Se (P3₁21), ε_biax = -1.2% in the (0001) plane
functional: HSE06@PBE
theoretical bandgap energy: 0.86 eV
expt.: unstrained Se (P3121): band gap 1.8 eV (298 K)

Sc₄InN₅ (I4/m)
functional: LAK
theoretical bandgap energy: 1.51 eV

YTaBr₇Cl (P1), ε_biax = -2.4% in the (100) plane
functional: HSE06
theoretical bandgap energy: 2.43 eV

TaSnS3Se, sheet, +4% biaxial strain in its plane
functional: LDA
theoretical bandgap energy: 0.00 eV

LaBiAl₂O₆ (R32), [11̄00]–[0001] shear strain: +2.25%
functional: HSE06
remark: doubtful: the cells may differ in a second way, such as a distortion that only some of them made, so their differences needn't come from the stated change
theoretical bandgap energy: 4.03 eV

layered hexagonal ScN
functional: HSE06
theoretical bandgap energy: 1.49 eV
expt.: ScN (Fm-3m): band gap 0.9 eV

SnPt₂S₆ (P3̄1m), ε_biax = +1% in the (0001) plane
functional: GW (G0W0@PBE)
theoretical bandgap energy: 1.43 eV

AlNbO₄ (P4̄2₁m)
functional: HSE06@PBE
theoretical bandgap energy: 4.86 eV

PtNi₃SiGe₃ (Pm)
functional: vdW-DF2
theoretical bandgap energy: 0.00 eV

InGaSe₂ (Pm)
functional: GW (G0W0@PBE)
theoretical bandgap energy: 1.14 eV

SnSiC₂ (P6₃mc), [11̄00]–[0001] shear strain: +4.5%
functional: PBEsol
theoretical bandgap energy: 0.96 eV

MgCd (Pmma)
functional: WC
theoretical bandgap energy: 0.00 eV